Crystal	System	Functional	Remark	Result
a-SiO2 with a surface OH coverage of 4.1 per nm²	reaction O-H* + HfCp(NMe2)3 → O-Hf(C5H5)(NMe2)2* + HNMe2 (HfCp(NMe2)3 = (cyclopentadienyl)tris(dimethylamido)hafnium) at a full inhibitor layer of methanesulfonic acid (bound by MeSO3H + OH* → CH3SO3* + H2O; 3.4 per nm²), 1.45 nm² surface unit cell	rev-vdW-DF2//r²SCAN+rVV10	not checked against measurements; a spectator ligand has slipped on or left its metal; one patch of a glass that a learned potential made; the slab has a lower form	adsorbed-product state energy with respect to the isolated reactants 0.87 eV; reaction energy from the separated reactants to the separated products 1.42 eV
amorphous Si3N4 with 4.3×10¹⁴ cm⁻² NH2 and 4.3×10¹⁴ cm⁻² NH	reaction [C5H7O2]* + Mo(CO)6 → [C5H7O2]Mo(CO)5* + CO at a full inhibitor layer of acetylacetone (enol) (bound by Hacac + NH2* → C5H7O2* + NH3; 3.4 per nm²), less one molecule per cell,, 1.16 nm² surface unit cell	optB88-vdW//r²SCAN+rVV10	not checked against measurements; its edge-sharing tetrahedra may be unusually reactive; one patch of a glass that a learned potential made; the slab has a lower form	adsorbed-product state energy with respect to the isolated reactants -0.35 eV; reaction energy from the separated reactants to the separated products -0.14 eV
amorphous Al2O3 with 7.2 OH per nm²	reaction O-H* + Ti(NMe2)4 → O-Ti(NMe2)3* + HNMe2 (Ti(NMe2)4 = tetrakis(dimethylamido)titanium), 1.11 nm² cell	rev-vdW-DF2//r²SCAN+rVV10	not checked against measurements; one patch of a glass that a learned potential made; the slab has a lower form	overall energy change from isolated reactants to isolated products (with annealing of the surface) -1.87 eV
the reaction CNH2* → CNH* + H* on Ru(10-11)	-	rev-vdW-DF2	not checked against measurements	ΔrE for separately adsorbed species -0.20 eV
fluorinated monoclinic HfO2(-111), with 18.3 F per nm²	etch step *HfF5 + *O + HF(g) + H2O(g) → *HfF5-F + *O-H + H2O(g) (HF splitting its H-F bond over HfF5 and O, with H2O as the proton's relay), 1.31 nm² cell	r²SCAN+rVV10	not checked against measurements; other bonds change too; the product isn't quite the equation's; the surface is metastable, as it has a lower form	reaction energy from the separated reactants to the separated products 0.06 eV; ΔE_rxn (separated reactants → adsorbed products, before desorption) -0.83 eV; desorption energy of the gaseous reaction product 0.90 eV
bare Mo(110) surface	reaction Ru(EtCp)2 → Ru(EtCp)* + EtCp* (Ru(EtCp)2 = bis(ethylcyclopentadienyl)ruthenium) at a full inhibitor layer of ethanol (bound by EtOH → C2H5O* + ½ H2; 5.9 per nm²), less one molecule per cell,, 1.54 nm² surface unit cell	optB88-vdW//r²SCAN+rVV10	not checked against measurements; a product has no bond to the surface, and might desorb; the reference layer relaxed to a lower form	adsorbed-product state energy with respect to the isolated reactants 0.44 eV
a-Hf2Si2O5N2	reaction Hf-N + H2O → Hf-OH + H-N of one molecule with one Hf-N bond, at one 2.17 Å bond picked as typical, with the attacked Hf bonded to 3 N and 5 O, and the leaving N to 1 Si and 3 Hf at angles of 90°, 109° and 125° to the bond	r²SCAN on r²SCAN+rVV10 geometries	the same calculation in r2SCAN+rVV10 missed its lab check on reaction energies; a learned potential made the glass; other bonds change too; the search is unsure in glasses with a metal; the attacked bond doesn't fully break	energy of the product minus that of the free molecule plus the empty glass 0.55 eV
W(110) at a terrace loading of 8.0 F/nm²	etch step *WF5 + *F → WF6(g) (the W is an adatom, and takes F from the terrace), surface unit cell of 1.13 nm²	RPBE//r²SCAN+rVV10	not checked against measurements	ΔE_rxn (to separated products) 0.76 eV; reaction energy excluding product desorption 1.52 eV; desorption energy of the gaseous reaction product -0.76 eV